Calculated properties

Al2Nb3 in P4/mbm, #127, under 10 GPa; r2SCAN meta-GGA; reflectivity at 589 nm: 50.76 %; 589 nm refractive index: 3.679; extinction coefficient at 589 nm: 2.827; 193 nm refractive index: 1.356; extinction coefficient at 193 nm: 1.927